Simulation summary

crystal, system, functional, remark, "⟨ICOHP⟩ of Cl–Hf bonds, added Cl bound to 2 Hf [eV]", "mean BO(Cl–Hf) by ICOBI, added Cl bonded to 2 Hf"
initially bare m-HfO2(-111) after adsorption of 5.3 HCl/nm², cell area 1.31 nm², r2SCAN+rVV10, "a rebuilt layer, which a real surface needn't reach; from a provisional projection", -3.22, 0.48